Computed values

Within r2SCAN-D4/SMD//B3LYP-D4, acid hydrolysis of the Si–N bond in the silicon nitride cluster model Si(NHSiH₃)₃-NH₂ by H₃O⁺ in aqueous solution (3 further explicit waters, etchant at 1 mol/L, associative path) (remark: this method missed its lab check; the change with temperature is unreliable; ωB97M-V's Si-N barriers are far below those from measured etch rates) is found to have a log10 of the Eyring rate per bond in s⁻¹ (80 °C, 1 mol/L of etchant) of 8.0 and a log10 of the Eyring rate per bond in s⁻¹ (160 °C, 1 mol/L of etchant) of 7.4. the Ru adatom on hcp Ru(0001) (ideal cut) was studied in RPBE (remark: the same calculation in r2SCAN missed its lab check), where its migration barrier equals 0.59 eV and its activation energy of diffusion, formation plus migration equals 1.78 eV. Within r2SCAN, an O atom (bonded to 2 In and 1 Zn; 3.79 Å from the defect) at interstitial H (charge -1; as a hydroxyl; nearest metals Zn at 2.4 Å, Zn at 2.5 Å, Zn at 2.5 Å, Ga at 2.7 Å and In at 2.8 Å) in amorphous mixed oxide of indium, gallium and zinc in the atomic proportions 5:1:6 (remark: not checked against measurements; a learned potential made the glass; it may ionize in a larger cell; metals trap two of the electrons, and in HSE06 such forms are almost never as stable as charge +1; includes a lasting rearrangement of the glass; without the cell's charged background, about 0.2 eV higher per unit of positive charge; with the core hole its sign may differ) is found to have an initial-state O 1s binding-energy shift (relative to its element's mean in the defect-free film) of -0.48 eV and an initial-state O 1s binding-energy shift (relative to the same atom without the defect) of -0.14 eV. 4-layer MoSe₂ with AbA BcB CaC AbA stacking (sites lettered from the bottom, anions in capitals, doped by two symmetric gates, carriers at 300 K, atoms held fixed) was studied in LDA (remark: not checked against measurements), where its share of the carriers on layer 3 from the bottom with 1×10¹³ holes per cm² equals 0.49, its share of the carriers on layer 4 from the bottom with 1×10¹³ holes per cm² equals 0.24, its share of the carriers on layer 1 from the bottom with 0.3×10¹³ holes per cm² equals 0.02, its share of the carriers on layer 2 from the bottom with 0.3×10¹³ holes per cm² equals 0.21, its share of the carriers on layer 3 from the bottom with 0.3×10¹³ holes per cm² equals 0.52 and its share of the carriers on layer 4 from the bottom with 0.3×10¹³ holes per cm² equals 0.25. One He atom in amorphous InGaZnO4 (at one cell's bottleneck, in a ring of 1 Ga, 1 In, 2 Zn and 4 O atoms, centred 1.58 Å from the nearest atom of the undisturbed glass, closest contact He to Zn 1.85 Å) was studied in r2SCAN+rVV10 (remark: not checked against measurements; a learned potential made the glass), where its barrier to permeation (highest point of the easiest path through the glass, relative to the free gas) equals 1.59 eV, its barrier to diffusion (highest point of the easiest path through the glass, relative to the lowest site) equals 1.34 eV and its zero-point correction to the barrier to permeation equals 0.08 eV. SiH₃Br/C49-TiSi₂(021) (Si-terminated, a < c < b) was studied in RPBE//rev-vdW-DF2 (remark: the same calculation in rev-vdW-DF2 missed its lab check; some starts fell apart, so it may be short-lived), where its adsorption energy (negative if bound) equals 0.33 eV and its formation energy (against SiH4(g), HBr(g) and H2(g)) equals -0.35 eV. A Mg-for-Al substitution (Mg_Al) in L12 ScAl₃ was studied in PBEsol (remark: not checked against measurements), where its lowest principal value of the elastic dipole (positive if it expands the crystal) equals 3.1 eV, its middle principal value of the elastic dipole (positive if it expands the crystal) equals 3.4 eV and its highest principal value of the elastic dipole (positive if it expands the crystal) equals 3.4 eV. Within r2SCAN+rVV10//rev-vdW-DF2, the reaction MoI2* → MoI* + I* on Si-terminated tetragonal MoSi2(112) (remark: the same calculation in rev-vdW-DF2 missed its lab check) is found to have an activation barrier from the adsorbed reactant of 0.45 eV. Within r2SCAN+rVV10, the etch step (*Ge)2(*SiCl)SiCl + Cl(g) → (*Ge)2SiCl2 + *SiCl• (Cl• breaking the Si-Si dimer bond; Ge in place of two of the site's Si neighbours) on (2×1) Si(100) with Cl on every dimer atom, one each (1.18 nm² cell) (remark: not checked against measurements; other bonds change too; without the halogen atom's spin-orbit coupling) is found to have a reaction energy (from the separated reactants to the product) of -1.60 eV. Within LDA, perovskite LaLuO3 ((001) film at -2% biaxial strain, space group P21/m, pseudocubic axes a ≤ b, single domain at 0 K and fixed strain) (remark: not checked against measurements) is found to have a permittivity between fields of ±1 MV/cm (normal to the film) of 31.4, a polarization induced by 1 MV/cm (normal to the film) of 2.69 μC/cm² and an energy density stored at 1 MV/cm (normal to the film) of 1.35 J/cm³. Within ωB97M-V//ωB97X-D3(BJ), the ZrF₃(AsH₃) + F⁺ + 2e⁻ channel in the electron ionization of gas-phase ZrF₄(AsH₃) (remark: not checked against measurements) is found to have a thermochemical threshold energy at 0 K of 24.17 eV. the aqueous conversion of [Sn(OH)2(H2O)4]²⁺ (octahedral, singlet) to [Sn(OH)2(H2O)5]²⁺ (pentagonal bipyramidal, singlet) (balanced by liquid water) was studied in PBE0-D3(BJ)/SMD//B3LYP-D4 with no outer waters (remark: not checked against measurements), where its standard Gibbs energy change at 25 °C equals 15.4 kJ/mol. B2 AgMg was studied in RPBE (remark: not checked against measurements), where its ballistic conductance per area (across the (001) plane) equals 0.776 ×10¹⁵ S/m², its ballistic conductance per area (across the (110) plane) equals 0.777 ×10¹⁵ S/m², its ballistic conductance per area (across the (111) plane) equals 0.826 ×10¹⁵ S/m² and its ballistic conductance per area (mean over all planes) equals 0.791 ×10¹⁵ S/m². The reaction Si-Si + HF → Si-F + H-Si of one molecule with one Si-Si bond in silicon-rich hydrogenated amorphous silicon nitride (SiN:H) with 13% H (modelled as Si52N56H16) (at one 2.6 Å bond picked for a low transition state, with the attacked Si bonded to 2 N and 2 Si, and the leaving Si to 1 N and 3 Si at angles of 109°, 112° and 126° to the bond) was studied in r2SCAN+rVV10 (remark: barely checked against measurements; the glass is a bond-switching model; probably about 0.2 eV too low, to judge by coupled cluster on molecules), where its transition-state energy (relative to the free gas and the empty glass) equals 0.22 eV and its activation barrier (from the molecule's lowest state beside the bond) equals 0.95 eV. Within r2SCAN with HSE06 band edges, a Gd-for-Si substitution (Gd_Si) in beta-Si₃N₄ (with the pure elements as reservoirs) (remark: not converged with the cell's size; the guest's 4f shell is frozen; not checked against measurements) is found to have a formation energy with Fermi level in mid gap of 2.29 eV and a most stable charge with Fermi level in mid gap of -1 e. A B-for-Ga substitution (B_Ga) in GaN (gallium nitride) (in its lowest form at each charge) was studied in DD-r2SCAN (remark: not checked against measurements), where its relaxation volume (charge 0) equals -13.0 Å³, its slope of the formation energy with tensile biaxial strain in the (001) plane (charge 0) equals 260 meV/% and its slope of the formation energy with tensile strain under uniaxial stress along [100] (charge 0) equals 88 meV/%.